Calculated properties

With ωB97M-V//ωB97X-D3(BJ), we obtain for the WH4Cl2···BH2Cl product complex formed by gas-phase ligand exchange between WH3Cl3 and BH3 (multiplicity: singlet) (remark: not checked against measurements) a relative enthalpy at 298 K (vs. separated reactants) of -104.2 kJ/mol. Calculations on the reactant complex of the gas-phase oxidative addition CuCp + SiH2Cl2 → CuH(SiHCl2)Cp (multiplicity: singlet) with PW6B95-D3(BJ)//ωB97X-D3(BJ) (remark: not checked against measurements) yield a relative enthalpy at 298 K (vs. separated reactants) of -77.9 kJ/mol.